DFT results

Q: What does RPBE give for Si diffusion along the Σ5 (001) twist grain boundary in fcc Rh (remark: the same calculation in r2SCAN missed its lab check)?
A: The migration energy of the substitutional silicon–rhodium vacancy complex along [310] is 0.57 eV, the migration energy of the substitutional silicon–rhodium vacancy complex along [-130] is 0.56 eV, the silicon interstitial or interstitialcy migration barrier in the [310] direction is 1.39 eV and the silicon interstitial or interstitialcy migration barrier in the [-130] direction is 1.41 eV.